First-principles data

Q: What does r2SCAN+rVV10 with HSE06 band edges give for an In atom occupying a Cd lattice site in ordered Cd0.8Zn0.2Se [R3m] (site 3a at 0 0 0.4)?
A: The donor level (+1/0) above Ev is 1.55 eV and the donor level (+1/0) below Ec is 0.02 eV.